{"compound": "a-InZnO (In:Zn = 1:3)", "system": "Zn atom (bonded to 3 O and 1 H; to 4 O without the defect; 1.72 Å from the defect) at an O vacancy holding one H (charge +1; as H on metal; the missing O was bonded to 1 In and 3 Zn; nearest metals Zn at 2.0 Å, Zn at 2.0 Å, In at 2.4 Å, Zn at 2.4 Å and Zn at 3.2 Å)", "method": "r2SCAN", "remark": "not checked against measurements; a learned potential made the glass; without the cell's charged background, about 0.2 eV higher per unit of positive charge; with the core hole its sign may differ", "initial-state ΔBE(Zn 1s) vs. the Zn mean in the defect-free film [eV]": 0.41, "initial-state zinc 1s core-electron binding energy minus that of the same atom without the defect [eV]": 0.56}
{"compound": "EtCpH adsorbed on Rh(211)", "system": "EtCpH: 1-ethylcyclopentadiene", "method": "detailed balance with unit sticking on rev-vdW-DF2", "remark": "this method missed its lab check on binding energies", "log10(k_des/s⁻¹) at 200 °C": -12.5, "log10(k_des/s⁻¹) at 300 °C": -7.1, "log10(k_des/s⁻¹) at 400 °C": -3.3}